Simulation summary

formula	space group	system	functional	remark	result
BiCaO2Cl	P21/m, monoclinic	-	PBEsol	-	cell volume per atom 19.4 Å³/atom
SnPdHf	P63mc, hexagonal	Mo-for-Hf substitution (MoHf), 1 out of 12	r2SCAN	-	electronic DOS in a window of about ±0.4 eV centered on the Fermi energy 0.296 states/eV per atom
RuSc2LiO6	P21/c, monoclinic	neutral O monovacancy (VO) (site 2 of 3), 40-atom supercell, elemental reference states	vdW-DF2	not the ground state; doubtful: it includes the strain energy of another functional's geometry	energy of formation 3.96 eV
NiMoSi	Pnma, orthorhombic	-	r2SCAN+SOC	-	electronic DOS in a window of about ±0.4 eV centered on the Fermi energy 0.670 states/eV per atom
AgCu2AuSn2	C2/c	Hg substituting for Ag, 1 in 6	PBEsol	-	electronic DOS in a window of about ±0.4 eV centered on the Fermi energy 0.333 states/eV per atom
GaRuSr4O8	Cmmm, orthorhombic	neutral interstitial Sr (Sr(i)), simulation box of 28 atoms	r2SCAN	not the ground state	total spin magnetic moment of the cell 4 μB; largest atomic spin magnetic moment 1.202 μB
In2PdHf	P4/mmm, tetragonal	Ge-for-In substitution (GeIn), 1 out of 16	HSE06	-	electronic DOS in a window of about ±0.4 eV centered on the Fermi energy 0.320 states/eV per atom
MoVTi4	Amm2, orthorhombic	-	PET-OMat-S (machine-learned potential)	-	cell volume per atom 16.2 Å³/atom